{"formula": "ReFeNi₂", "sg": "C2/m, #12", "xc": "r²SCAN", "remark": "the magnetic order is undecided", "net magnetic moment [μB/atom]": 1.04}
{"formula": "NaCoF3", "sg": "Cmcm", "xc": "r²SCAN+U", "formation energy [eV/atom]": -2.62}
{"formula": "Mn₄Ir₃Al", "sg": "P4/mmm, #123", "case": "(1 1 0) slab", "xc": "r²SCAN", "work function [eV]": 4.77}
{"formula": "SbSe₃", "sg": "P1̄, #2", "xc": "r²SCAN+rVV10", "formation energy [eV/atom]": -0.16}